Simulation summary

| Crystal | Symmetry | Functional | Result |
|---|---|---|---|
| orthorhombic CsAsO₂ | Ima2 | r2SCAN+rVV10 | density 4.18 g/cm³; cohesive energy 3.99 eV/atom |
| tetragonal NbON | I4₁md | DFT-r2SCAN | density 5.17 g/cm³; energy above competing phases 87 meV/atom; cohesive energy 6.57 eV/atom |
| LiBaCd3P3 | R3m | r2SCAN+rVV10 | density 5.21 g/cm³; energy above competing phases 13 meV/atom; cohesive energy 2.98 eV/atom |
| orthorhombic NaCu₂O₃ | Cmmm | DFT-r2SCAN | density 4.67 g/cm³; energy above competing phases 97 meV/atom; cohesive energy 3.83 eV/atom |